First-principles data

| crystal | symmetry | theory | result |
|---|---|---|---|
| VPtAl2 | P4/mmm | HISS | single-crystal elastic constant C44 109.8 GPa |
| rhombohedral Cd2Zn2S3Te | R3m | SG4 | single-crystal elastic constant C44 12.00 GPa; Poisson's ratio νH in the Hill approximation 0.366; aggregate compressional wave velocity VP 4.020 km s⁻¹; polycrystalline shear wave velocity 1.848 km s⁻¹; Debye characteristic temperature from elastic data 215.3 K |
| tetragonal Co2PdSi2 | P4/mbm | SevenNet-0 (machine-learned potential) | single-crystal elastic constant C44 64.20 GPa; Poisson's ratio νH in the Hill approximation 0.367; aggregate compressional wave velocity VP 5.952 km s⁻¹; polycrystalline shear wave velocity 2.725 km s⁻¹; Debye characteristic temperature from elastic data 400.1 K |
| rhombohedral TlNiF6 | R-3 | PET-OMat-S (machine-learned potential) | single-crystal elastic constant C44 38.74 GPa; Poisson's ratio νH in the Hill approximation 0.195; aggregate compressional wave velocity VP 3.371 km s⁻¹; polycrystalline shear wave velocity 2.074 km s⁻¹; Debye characteristic temperature from elastic data 281.6 K |
| La4Sb2S3 | P-3m1 | PET-OMAD-S+D3(BJ) (machine-learned potential) | single-crystal elastic constant C44 42.10 GPa; Poisson's ratio νH in the Hill approximation 0.329 |
| hexagonal Mg2LaCdP3 | P6_3/mmc | PET-MAD-S 1.6 (machine-learned potential) | single-crystal elastic constant C44 27.42 GPa; Poisson's ratio νH in the Hill approximation 0.256; aggregate compressional wave velocity VP 5.192 km s⁻¹; polycrystalline shear wave velocity 2.974 km s⁻¹; Debye characteristic temperature from elastic data 341.0 K |
| tetragonal BaPdInSn2 | I4mm | SevenNet-l3i5 (machine-learned potential) | single-crystal elastic constant C44 16.08 GPa; Poisson's ratio νH in the Hill approximation 0.380; aggregate compressional wave velocity VP 3.265 km s⁻¹; polycrystalline shear wave velocity 1.436 km s⁻¹; Debye characteristic temperature from elastic data 158.8 K |
| rhombohedral ordered In0.375Ga0.625Sb | R3m | DFT (PBEsol) | single-crystal elastic constant C44 22.84 GPa; Poisson's ratio νH in the Hill approximation 0.279; HV (empirical estimate) 3.693 GPa; aggregate compressional wave velocity VP 3.768 km s⁻¹; polycrystalline shear wave velocity 2.088 km s⁻¹; Debye characteristic temperature from elastic data 220.8 K |
| hexagonal ZrNiAl | P6_3/mmc | EAM (force field) | single-crystal elastic constant C44 15.75 GPa; Poisson's ratio νH in the Hill approximation 0.416 |
| rhombohedral Cd7Se5Te2 | R3m | DFT (PBEsol) | single-crystal elastic constant C44 12.72 GPa; Poisson's ratio νH in the Hill approximation 0.362; aggregate compressional wave velocity VP 3.438 km s⁻¹; polycrystalline shear wave velocity 1.601 km s⁻¹; Debye characteristic temperature from elastic data 173.1 K |
| tetragonal SrHN | I4mm | PET-OMAD-S (machine-learned potential) | single-crystal elastic constant C44 9.96 GPa; Poisson's ratio νH in the Hill approximation 0.313 |
| trigonal BaMgAg2Al2 | P-3m1 | PET-MAD-S 1.6 (machine-learned potential) | single-crystal elastic constant C44 17.12 GPa; Poisson's ratio νH in the Hill approximation 0.281; aggregate compressional wave velocity VP 4.111 km s⁻¹; polycrystalline shear wave velocity 2.270 km s⁻¹; Debye characteristic temperature from elastic data 261.3 K |